Calculated properties

| Compound | Case | Method | Remark | Result |
|---|---|---|---|---|
| β-Si3N4(0001) slab capped with 6.0 NH2/nm² and 6.0 NH/nm² | etch step (*N)2(*NH)Ge(NH2) + HF(g) + H2O(g) → (*N)2(*NH)GeF + H2O(g) + NH3(g) (HF replacing NH2, with H2O as the proton's relay; Ge in place of the reacting Si atom), simulation box with 1.50 nm² in-plane area | RPBE//r2SCAN+rVV10 | r2SCAN+rVV10 missed its lab check on barriers | activation energy Ea with respect to the adsorbed reactant state 0.99 eV; transition-state energy minus the sum of the isolated reactant energies 0.29 eV; ΔE‡_rev (adsorbed products → TS) 1.21 eV; overall energy barrier (largest increase from any state to a subsequent one, including desorption) 0.99 eV |
| a-Al2O3 (7.2 OH/nm²) | reaction O-H* + ZnEt2 → O-ZnEt* + C2H6 (ZnEt2 = diethylzinc), 1.11 nm² of surface per supercell | rev-vdW-DF2//r2SCAN+rVV10 | r2SCAN+rVV10 missed its lab check on barriers; one patch of a glass that a learned potential made; the slab has a lower form | reaction barrier from the adsorbed state 0.43 eV; transition-state level, with the zero of energy at the separated reactants -0.42 eV |
| bare (110) face of NiAl | F atom (bonded to Al of the surface; one of 2 alike) of reacted ClF3 (split into Cl (on Al and Ni) and 3 × F (on Al)), adsorption density 1.08 nm⁻² | PBEsol ΔSCF on r2SCAN+rVV10 geometries | its lab check passed, but had no case like this; other products may be lower | BE(F 1s) relative to the Fermi edge with single-line experimental calibration 683.38 eV |
| gaseous Mo(CO)2(CNMe)⁺ | doublet, cation of: dicarbonyl(methyl isocyanide)molybdenum | PBE0-D3(BJ)//ωB97X-D3(BJ) | a ground state's spin is unsure | ΔEel(doublet → quartet) 0.26 eV |